Computed values

crystal  system  theory  remark  result
gaseous AlF3(thf)  name: trifluoro(tetrahydrofuran)aluminium  ωB97M-V//ωB97X-D3(BJ)  not checked against measurements  IE_v 11.81 eV; adiabatic ionization energy (cation is a weakly bound complex of fragments) 10.60 eV; EA (adiabatic, to the rearranged anion) 1.13 eV; vertical detachment energy of the rearranged negative ion 4.26 eV
gaseous Ni(CO)3(N2)  name: tricarbonyl(dinitrogen)nickel  ωB97M-V//ωB97X-D3(BJ)  not checked against measurements; the double hybrid and the other functionals disagree  IE_v 8.02 eV
gaseous CH3C≡CH  name: propyne  B2GP-PLYP-D3(BJ)//ωB97X-D3(BJ)  -  IE_v 10.45 eV; adiabatic IP 10.17 eV
gaseous SiH(NEt2)  name: (diethylamido)hydridosilicon  CCSD(T)//ωB97X-D3(BJ)  not checked against measurements  IE_v 8.31 eV; adiabatic IP 7.87 eV
gaseous Sn(SiMe3)Cl3  name: trichloro(trimethylsilyl)tin  PBE0-D3(BJ)//ωB97X-D3(BJ)  not checked against measurements  IE_v 9.57 eV; adiabatic IP 8.90 eV; adiabatic electron affinity EA_ad 1.61 eV; anion VDE 3.12 eV
gaseous ZrCl4(NMe3)  name: tetrachloro(trimethylamine)zirconium  r²SCAN-D4//ωB97X-D3(BJ)  not checked against measurements  IE_v 9.87 eV; adiabatic ionization energy (cation is a weakly bound complex of fragments) 8.14 eV; electron affinity (vertical) 0.66 eV; adiabatic electron affinity EA_ad 1.09 eV; anion VDE 1.37 eV
gaseous SiEtF2  name: ethyldifluorosilicon  ωB97M-V//ωB97X-D3(BJ)  not checked against measurements  IE_v 8.55 eV; adiabatic IP 7.37 eV; electron affinity (vertical) 1.01 eV; anion VDE 2.22 eV
gaseous SiCl2(OMe2)  name: dichloro(dimethyl ether)silicon  B2GP-PLYP-D3(BJ)//ωB97X-D3(BJ)  not checked against measurements  IE_v 8.50 eV; adiabatic IP 7.56 eV; adiabatic electron affinity (optimised anion fragmented but still loosely held together) 0.73 eV; anion VDE (anion is a weakly bound complex of fragments) 1.59 eV
gaseous IrCp(C2Me2)(CO)  name: (2-butyne)(carbonyl)(cyclopentadienyl)iridium  r²SCAN-D4//ωB97X-D3(BJ)  not checked against measurements  IE_v 7.19 eV; adiabatic IP 6.80 eV; EA (adiabatic, to the rearranged anion) 0.47 eV; vertical detachment energy of the rearranged negative ion 2.08 eV
gaseous disilazane  -  B2GP-PLYP-D3(BJ)//ωB97X-D3(BJ)  -  IE_v 9.78 eV; adiabatic IP 9.23 eV
gaseous HfBr3  name: hafnium tribromide  r²SCAN-D4//ωB97X-D3(BJ)  not checked against measurements  IE_v 7.85 eV; adiabatic IP 7.57 eV; electron affinity (vertical) 1.12 eV; adiabatic electron affinity EA_ad 1.21 eV; anion VDE 1.32 eV
gaseous Ir(hfac)(cod)  name: (1,5-cyclooctadiene)(hexafluoroacetylacetonato)iridium  r²SCAN-D4//ωB97X-D3(BJ)  not checked against measurements  IE_v 7.47 eV; adiabatic IP 7.37 eV; electron affinity (vertical) 1.34 eV; adiabatic electron affinity EA_ad 1.87 eV; anion VDE 2.05 eV
gaseous Ru(allyl)Cl(CO)2  name: (allyl)dicarbonylchlororuthenium  r²SCAN-D4//ωB97X-D3(BJ)  not checked against measurements  IE_v 8.71 eV; adiabatic IP 8.16 eV; electron affinity (vertical) 1.62 eV; adiabatic electron affinity EA_ad 2.08 eV; anion VDE 2.44 eV
gaseous Ga(EtCp)  name: (ethylcyclopentadienyl)gallium  ωB97M-V//ωB97X-D3(BJ)  not checked against measurements  IE_v 8.38 eV; adiabatic IP 7.80 eV
gaseous SnF(dmamp)  name: (1-dimethylamino-2-methyl-2-propoxo)fluorotin  B2GP-PLYP-D3(BJ)//ωB97X-D3(BJ)  not checked against measurements  IE_v 8.71 eV; adiabatic IP 8.28 eV; EA (adiabatic, to the rearranged anion) 0.09 eV; vertical detachment energy of the rearranged negative ion 1.08 eV
gaseous IrH(CO)3  name: tricarbonylhydridoiridium  B2GP-PLYP-D3(BJ)//ωB97X-D3(BJ)  not checked against measurements  IE_v 8.84 eV; adiabatic IP 8.76 eV; electron affinity (vertical) 1.15 eV; adiabatic electron affinity EA_ad 1.37 eV; anion VDE 1.40 eV
gaseous GeF4(NMe3)  name: tetrafluoro(trimethylamine)germanium  B2GP-PLYP-D3(BJ)//ωB97X-D3(BJ)  not checked against measurements  IE_v 11.52 eV; adiabatic ionization energy (cation is a weakly bound complex of fragments) 8.53 eV; adiabatic electron affinity EA_ad 0.59 eV; anion VDE 2.66 eV
gaseous SbH2(SH)  name: dihydrido(sulfanyl)antimony  CCSD(T)//ωB97X-D3(BJ)  not checked against measurements  IE_v 9.60 eV; adiabatic IP 8.97 eV; adiabatic electron affinity EA_ad 0.47 eV; anion VDE 1.16 eV
gaseous Cu(OH)(Me-amd)  name: (N,N'-dimethylacetamidinato)(hydroxo)copper  ωB97M-V//ωB97X-D3(BJ)  not checked against measurements  IE_v 7.71 eV; vertical detachment energy of the rearranged negative ion 2.92 eV
gaseous Ni(CO)3(OH2)  name: aquatricarbonylnickel  ωB97M-V//ωB97X-D3(BJ)  not checked against measurements; the double hybrid and the other functionals disagree  IE_v 7.55 eV; adiabatic IP 6.77 eV
gaseous Ga(allyl)Me  name: (allyl)(methyl)gallium  CCSD(T)//ωB97X-D3(BJ)  not checked against measurements  IE_v 6.86 eV; adiabatic IP 5.94 eV; electron affinity (vertical) 0.93 eV; adiabatic electron affinity EA_ad 1.35 eV; anion VDE 1.67 eV
gaseous TiCp(NH2)3  name: triamido(cyclopentadienyl)titanium  PBE0-D3(BJ)//ωB97X-D3(BJ)  not checked against measurements  IE_v 8.06 eV; adiabatic ionization potential with rearrangement of the cation 7.57 eV; adiabatic electron affinity EA_ad 0.25 eV; anion VDE 0.78 eV
gaseous CoCp(PH3)  name: (cyclopentadienyl)(phosphine)cobalt  ωB97M-V//ωB97X-D3(BJ)  not checked against measurements  IE_v 6.51 eV; adiabatic IP 6.31 eV; adiabatic electron affinity EA_ad 0.01 eV; anion VDE 0.35 eV
gaseous BiOCl  name: chlorooxobismuth  CCSD(T)//ωB97X-D3(BJ)  not checked against measurements  IE_v 10.17 eV; adiabatic IP 9.75 eV; electron affinity (vertical) 1.65 eV; adiabatic electron affinity EA_ad 1.99 eV; anion VDE 2.01 eV